Computed values

The nearest metal to an H on metal at interstitial H (charge -1) in amorphous InGaZnO₄ cooled from the melt at 3 K/ps was studied in r2SCAN ΔSCF (remark: not checked against measurements; a learned potential made the glass; most sites include a lasting rearrangement of the glass; most sites probably have a lower form), where its 1-standard-deviation spread of the In 3d XPS chemical shift over the 8 sites at which that atom is indium equals 0.30 eV.